second intermediate in the aqueous cleavage of the W-O bond of WO$_{2}$(OH)-OWO$_{2}$OH (a cluster model of WO$_{3}$) by F⁻, 4 further explicit waters, etchant at 1 mol/L, a path on which the metal first binds the new group; at this point: with the bond whole and a new group other than water on the metal by B3LYP-D4/C-PCM → d(W–O) for the bond to the leaving group 2.174 Å, W–F bond distance (new bond) 1.958 Å, bond angle between the newly attached and departing groups 79 degrees
SiOC(CH$_{3}$)(CHC(CH$_{3}$)(O)) adsorption on Co/Si-terminated CoSi$_{2}$(110) by rev-vdW-DF2 → d(C_ads–Co_surf), shortest 2.11 Å, d(O_ads–Si_surf), shortest 1.69 Å, d(Si_ads–Co_surf), shortest 2.44 Å, nearest-neighbor distance from adsorbate Si to surface Si 2.58 Å, maximum C-C bond length within the adsorbate 1.53 Å, longest C–O bond in the adsorbed species 1.47 Å
MgZn7Se8 [F-43m], interstitial B, an ordered alloy by r2SCAN (remark: the spin is unsure; a lower state may be missing; the guest may have taken a host atom's site) → number of unpaired spins in charge state +3 0.0
Ir(100): CCHCHC* → 2 CHC* by RPBE//rev-vdW-DF2 (remark: not checked against measurements) → reaction energy for separately adsorbed reactants and products -0.27 eV
InGaZnO$_{4}$ (amorphous), In atom (bonded to 6 O; 3.56 Å from the defect) at interstitial H (charge +1; as a hydroxyl; nearest metals Ga at 2.6 Å, In at 2.7 Å, In at 2.7 Å, Ga at 3.0 Å and Zn at 3.4 Å) by HSE06 on r²SCAN geometries (remark: such values missed their lab check, which had only other elements; a learned potential made the glass; includes a lasting rearrangement of the glass) → ¹¹⁵In NQCC (C_Q) 86 MHz
β-Si3N4(0001) with 6.0 NH2 and 6.0 NH per nm², reaction N-H* + NiCp2 → N-Ni(C5H5)* + CpH (first ligand exchange), 1.50 nm² cell by transition-state theory on HSE06-D3(BJ)//r²SCAN+rVV10 (remark: r2SCAN+rVV10 missed its lab check on barriers; a second program differs on some of this step's energies) → log10 of the rate constant in s⁻¹ from the adsorbed state at 100 °C -8.7, log10 of the rate constant in s⁻¹ from the adsorbed state at 200 °C -4.2, log10 of the rate constant in s⁻¹ from the adsorbed state at 300 °C -1.2, log10 of the rate constant in s⁻¹ from the adsorbed state at 400 °C 0.8
interstitial O atom near the interface of a SiO$_{2}$ layer on Si(111), 2.5 Å into the Si from interface 2, bonded to 2 Si at charge 0 by TASK (remark: one site in one model; shallow levels aren't counted) → q for all E$_{F}$ within the Si band gap 0.00 e
aqueous-phase scission of the silicon–oxygen bond in Si(OH)$_{2}$F-OSiH$_{3}$ (a molecular model for SiO$_{2}$) by the HF$_{2}$⁻ ion, no further explicit solvent waters, etchant at 1 M, associative pathway by ωB97M-V/SMD//B3LYP-D4 (remark: this method missed its lab check; with so few waters the barrier may be far off) → free energy of activation ΔG$_{act}$ (25 °C, max. rise from reactants or any prior minimum) 34.0 kJ/mol, base-10 logarithm of the per-bond Eyring rate in s⁻¹ at 25 °C and an etchant concentration of 1 mol L⁻¹ 6.8, Eyring log(k$_{2}$/M⁻¹ s⁻¹) per bond at 25 °C and infinite dilution 8.7
m-ZrO$_{2}$, substitutional Li impurity at the Zr site, charge -1, atom: Zr with 6 O at 2.05 to 2.23 Å, 3.7 Å from the defect by PBEsol ΔSCF on r²SCAN geometries (remark: such values missed their lab check, which had only other elements) → Zr 3d XPS chemical shift relative to the defect-free host -0.12 eV
amorphous HfO2 with 6.7 F per nm², F atom (bonded to B, and to Hf of the surface; one of 2 alike) of intact adsorbed BF3, coverage 0.84 per nm² by r²SCAN+rVV10 (remark: one small patch, and a learned potential made the glass; the surface is metastable, as it has a lower form) → bonded F–B distance 1.43 Å, distance from adsorbate F to the bonded surface Hf atom 2.38 Å, vertical distance above the highest heavy atom of the adsorbate-free surface -1.4 Å
amorphous indium gallium zinc oxide with an atomic ratio of In:Ga:Zn = 3:1:1, Ga atom (bonded to 4 O at 1.81 to 1.87 Å), quenched sample no. 6, free of defects by HSE06 on r²SCAN geometries (remark: such values missed their lab check; a learned potential made the glass) → quadrupole interaction constant C_Q of the ⁷¹Ga nucleus 13.4 MHz
bcc W Σ5 (310)[001] symmetrical tilt grain boundary containing Cu, solute in place of W, solute density per area 6.3 nm⁻² by LAK + Landauer transport (remark: the same calculation in r2SCAN missed its lab check on pure metals' clean boundaries; the solute changed the boundary's structure; the functionals differ widely on the added resistance; may not be converged) → excess specific resistance relative to the clean boundary 0.2 fΩ m², resistance-area product 1.48 fΩ m², mean electron reflection probability 53.1 %, ballistic Landauer conductance per unit area 0.3589 ×10¹⁵ S/m²
In-Ga-O in the amorphous phase (In:Ga at. ratio 2:1), Ga atom (bonded to 5 O at 1.86 to 2.18 Å), quenched sample no. 3, free of defects by r2SCAN (remark: such values missed their lab check; a learned potential made the glass) → quadrupole interaction constant C_Q of the ⁷¹Ga nucleus 15.4 MHz, asymmetry parameter of the nuclear quadrupole interaction 0.29
gas-phase ion-pair formation e⁻ + BBr3(NHMe2) → BBr3⁻ + HNMe2⁺ + e⁻ by ωB97M-V//ωB97X-D3(BJ) (remark: not checked against measurements) → thermochemical threshold at 0 K 8.88 eV
In-Ga-O in the amorphous phase (In:Ga at. ratio 1:1), O atom (bonded to 3 In at 2.02 to 2.09 Å), quenched sample no. 6, free of defects by HSE06 on r²SCAN geometries (remark: such values missed their lab check; a learned potential made the glass) → ¹⁷O quadrupole coupling constant (C_Q) 4.72 MHz
the aqueous conversion of [Hf(C6H5O)(OH)(H2O)6]²⁺ (dodecahedral, singlet, ligand bound by 1 phenolic O) to [Hf(C6H5O)(OH)(H2O)4]²⁺ (octahedral, singlet, ligand bound by 1 phenolic O), balanced by liquid water; ligand, in any protonation state: phenolate by r²SCAN-D4/SMD//B3LYP-D4 with no outer waters (remark: not checked against measurements) → standard Gibbs energy change at 25 °C 4.1 kJ/mol
amorphous Zr2Al2O7, reaction Zr-O + NH3 → Zr-NH2 + H-O of one molecule with one Zr-O bond, at the bond with the lowest transition state found by r²SCAN on r²SCAN+rVV10 geometries (remark: barely checked against measurements; a learned potential made the glass; probably about 0.2 eV too low, to judge by coupled cluster on molecules; the search is unsure in glasses with a metal; the attacked bond doesn't fully break) → E$_{a}$ (from the molecule's lowest state next to the bond) 1.27 eV
clean Ru(0001), band of the symmetric Ru-N stretch of N bonded to two C and two Ru (mixed with the Ru-C stretch of CH2 bonded to N and Ru; one mode per cell) at the reacting site after the step NMe2* → MeN=CH2* + H* (earlier: NMe2 is adsorbed alone), simulation cell of 1.0 nm² by r²SCAN+rVV10 (remark: not checked against measurements; the product may have lower forms) → infrared intensity per cell for polarization perpendicular to the surface 0.2 km/mol
the gas-phase dissociative electron attachment e⁻ + SnF(hmds) → Sn(hmds) + F⁻, hmds: bis(trimethylsilyl)amido by ωB97M-V//ωB97X-D3(BJ) (remark: not checked against measurements) → thermochemical threshold at 0 K 1.94 eV
GaSb (F-43m) with Cd on 3.12% of the Ga sites (5.5×10²⁰ cm⁻³), periodic array of neutral dopants, at the undoped r2SCAN+rVV10 lattice, no spin-orbit coupling by LAK on r²SCAN geometries (remark: not checked against measurements) → ΔE$_{V}$ on doping (host-core aligned) 0.100 eV, band-unfolding weight of the VBM state 96 %, VBM weight on Cd 1.9 %, doping-induced conduction band edge shift (aligned at the host cores) 0.057 eV, unfolded spectral weight of the conduction band minimum 94 %, Cd character of the CBM 0.2 %
HfSiO$_{4}$ [I4$_{1}$/amd], substitutional Sc impurity at the Hf site, charge +1, spin 1, about C1 symmetry, nucleus: Hf with 8 O at 2.06 to 2.28 Å, 4.07 Å from the atom with the most spin by HSE06 (remark: a lower, rearranged state exists; the isotropic part lacks core polarization) → ¹⁷⁷Hf principal hyperfine coupling constant (smallest in magnitude) -8.39 MHz, ¹⁷⁷Hf A-tensor eigenvalue of intermediate magnitude -8.83 MHz, largest-magnitude principal value of the ¹⁷⁷Hf hyperfine tensor -9.59 MHz
GeO2 on Ge(001), Ge atom (bonded to 3 O at 1.75 to 1.79 Å; 0.0 Å from the defect's centre; 3.6 Å into the amorphous GeO2 from the interface) at a Ge dangling bond (backed by three O) (charge 0; spin moment 1 μB; 3.6 Å into the amorphous GeO2 from the interface) in a stack by HSE06 (remark: one small model of the interface) → Ge IAO charge (ground state) 1.24 e
the reaction MoO2(acac)2* → MoO2(acac)* + acac* on Mo(110) precovered with 3.4 C2H5 per nm², 1.75 nm² cell, acac: acetylacetonate by harmonic transition-state theory on optB88-vdW//rev-vdW-DF2 (remark: the same calculation in rev-vdW-DF2 missed its lab check on clean surfaces' barriers; the barrier may be far too high, as the path may not begin at the reactant's lowest pose; the barrier may be far too high, as the top wasn't joined to the reactant; no saddle, as the path falls straight to the products; may be too fast, as any rise to the separated fragments isn't counted) → log₁₀ of the forward rate constant k$_{f}$ (s⁻¹) at 200 °C 7.1, log₁₀ of the forward rate constant k$_{f}$ (s⁻¹) at 300 °C 8.1, log₁₀ of the forward rate constant k$_{f}$ (s⁻¹) at 400 °C 8.8, log10 of the unblocked reaction probability per gas-surface encounter at 300 °C (no blocking by the layer) 0.0
wurtzite ZnO, complex formed by a substitutional N impurity at the O site and a Li interstitial, lowest-energy configuration for each charge state by HSE06 (remark: not checked against measurements) → Ω$_{rel}$ at q = 0 5.8 Å3, dE_f/dε for biaxial strain in the (001) plane, tension positive, q = 0 -49 meV/%, dE_f/dε for uniaxial stress ∥ [100] (ε > 0 in tension, q = 0, min. over orientations) -16 meV/%, strain derivative of the defect formation energy for uniaxial stress along [100] (tensile strain positive), charge state 0, maximum over defect orientations -9 meV/%
elementary step HCHO* → HCO* + H* at the Al/Ru-terminated (110) surface of RuAl by rev-vdW-DF2 (remark: not checked against measurements) → reaction energy for separately adsorbed reactants and products -0.55 eV
Ga-Zn-O in the amorphous phase (Ga:Zn at. ratio 1:2), O atom (bonded to 2 Ga and 1 Zn; 3.12 Å from the defect) at an O vacancy holding one H (charge -1; as H on metal; the missing O was bonded to 1 Ga and 3 Zn; nearest metals Zn at 1.3 Å, Ga at 1.7 Å, Zn at 2.0 Å, Zn at 2.1 Å and Zn at 3.2 Å) by r2SCAN (remark: such values missed their lab check; a learned potential made the glass; it may ionize in a larger cell; metals trap two of the electrons, and in HSE06 such forms are almost never as stable as charge +1) → ¹⁷O quadrupole coupling constant (C_Q) -3.75 MHz, asymmetry parameter of the nuclear quadrupole interaction 0.88
AbbA–CbbC-stacked antiparallel homobilayer of GaSe-type InS, site order: bottom to top, uppercase = anion by r²SCAN+rVV10 (remark: not checked against measurements) → E − E(AbbA BaaB) 4.90 meV per unit cell
gas-phase dissociative ionization e⁻ + CoCp(CO)(SMe2) → CoCp(SMe2) + CO⁺ + 2 e⁻ by ωB97M-V//ωB97X-D3(BJ) (remark: not checked against measurements; a ground state's spin is unsure) → thermochemical threshold at 0 K 15.20 eV
a-Si$_{2}$N$_{2}$O with coverages of 1.7 nm⁻² for NH$_{2}$, 3.4 nm⁻² for OH and 3.4 nm⁻² for NH, etch step (*O)SiF3 + HF(g) → *OH + SiF4(g) (HF breaking the last Si-O back bond, with a neighbouring group of the surface as the proton's relay; once the site has reacted with 2 HF; the site also has a dative bond to *NH2), at the Si whose 1.77 Å bond ruptures, initially bound to F at 1.64, 1.64 and 1.67 Å, N at 1.74 Å and O at 1.77 Å, lateral cell area 1.18 nm² by HSE06-D3(BJ)//r²SCAN+rVV10 (remark: not checked against measurements; one patch of a glass that a learned potential made; one site of one small amorphous model; the reference surface relaxed to a lower form; the surface is metastable, as it has a lower form) → reactant adsorption energy (negative if bound) -0.73 eV, ΔE$_{r}$ for the most favorable site identified (isolated reactants → isolated products) -0.32 eV
amorphous indium gallium zinc oxide with an atomic ratio of In:Ga:Zn = 1:1:4, O atom (of a hydroxyl; neighbours Zn at 1.97 Å (which has 4 O), Zn at 2.08 Å (5 O), Zn at 2.21 Å (5 O); H at 0.976 Å; 0.98 Å from the defect) at interstitial H (charge +1; as a hydroxyl; nearest metals Zn at 2.4 Å, Zn at 2.5 Å, Zn at 2.5 Å, Zn at 2.7 Å and In at 3.2 Å) by r²SCAN with a full core hole (remark: such values missed their lab check; a learned potential made the glass) → shift in the O K-edge absorption threshold with respect to the same atom without the defect 1.62 eV, O K-edge XAS spectral centroid relative to that of the same atom in the absence of the defect 0.72 eV
Ga-Zn-O in the amorphous phase (Ga:Zn at. ratio 1:5), O atom (bonded to 4 Zn at 1.96 to 2.03 Å) (the higher in coupling of 2 such), quenched sample no. 3, free of defects by r2SCAN (remark: such values missed their lab check; a learned potential made the glass) → ¹⁷O quadrupole coupling constant (C_Q) 2.71 MHz, asymmetry parameter of the nuclear quadrupole interaction 0.80
HfCpCl adsorbed on Hf/N-terminated HfN(100) by rev-vdW-DF2 → intramolecular Hf–Cl bond length of the adsorbed species 2.47 Å